Simulation summary

DFT (r2SCAN) run on In2O3 (amorphous), O atom (bonded to 4 In at 2.10 to 2.34 Å) (the higher in coupling of 2 such), undefected host, quenched structure no. 6 (remark: such values missed their lab check; a learned potential made the glass) finished: C_Q(¹⁷O) = 2.13 MHz, ηQ = 0.76
HSE06 on r2SCAN geometries run on amorphous 1:2:1 indium-gallium-zinc oxide, O atom (bonded to 2 In and 2 Ga; 2.84 Å from the defect) at an O vacancy holding one H (charge +1; as H on metal; the missing O was bonded to 1 In and 2 Ga; nearest metals Ga at 1.9 Å, In at 2.1 Å, Ga at 2.4 Å, Zn at 2.8 Å and In at 3.6 Å) (remark: such values missed their lab check; a learned potential made the glass) finished: C_Q(¹⁷O) = -2.43 MHz
DFT (r2SCAN) run on amorphous In-Ga mixed oxide with a molar In-to-Ga ratio of 1:2, O atom (bonded to 3 Ga at 1.86 to 1.92 Å), undefected host, quenched structure no. 5 (remark: such values missed their lab check; a learned potential made the glass) finished: C_Q(¹⁷O) = 6.51 MHz, ηQ = 0.24
HSE06 on r2SCAN geometries run on amorphous 2:1:3 indium-gallium-zinc oxide, O atom (bonded to 1 In and 2 Ga; 2.95 Å from the defect) at an O vacancy (charge 0; the missing O was bonded to 1 In and 3 Zn; nearest metals In at 1.4 Å, Zn at 1.9 Å, Zn at 2.0 Å, Zn at 2.2 Å and Zn at 3.2 Å) (remark: such values missed their lab check; a learned potential made the glass) finished: C_Q(¹⁷O) = 4.58 MHz
HSE06 on r2SCAN geometries run on amorphous In-Zn oxide (In:Zn = 5:1), O atom (bonded to 3 In and 1 Zn; 3.68 Å from the defect) at interstitial H (charge -1; as a hydroxyl; nearest metals In at 2.6 Å, In at 3.0 Å, In at 3.0 Å, In at 3.3 Å and In at 3.3 Å) (remark: such values missed their lab check; a learned potential made the glass; the structure isn't a minimum in HSE06; it may ionize in a larger cell; metals trap two of the electrons, and in HSE06 such forms are almost never as stable as charge +1; includes a lasting rearrangement of the glass) finished: C_Q(¹⁷O) = -3.10 MHz
DFT (r2SCAN) run on amorphous 1:4:1 indium-gallium-zinc oxide, O atom (bonded to 1 In and 3 Ga at 1.86 to 2.55 Å), undefected host, quenched structure no. 5 (remark: such values missed their lab check; a learned potential made the glass) finished: C_Q(¹⁷O) = 3.85 MHz, ηQ = 0.47
HSE06 on r2SCAN geometries run on amorphous In-Zn oxide (In:Zn = 2:1), O atom (bonded to 2 In and 1 Zn at 1.86 to 2.09 Å), defect-free, quenched sample 6 (remark: such values missed their lab check; a learned potential made the glass) finished: C_Q(¹⁷O) = 4.13 MHz
HSE06 on r2SCAN geometries run on amorphous In-Ga mixed oxide with a molar In-to-Ga ratio of 1:5, O atom (bonded to 1 In and 3 Ga; 3.17 Å from the defect) at interstitial H (charge +1; as a hydroxyl; nearest metals Ga at 2.5 Å, In at 2.6 Å, Ga at 2.6 Å, In at 2.6 Å and Ga at 2.7 Å) (remark: such values missed their lab check; a learned potential made the glass; the sign means little, as η is near 1) finished: C_Q(¹⁷O) = 4.36 MHz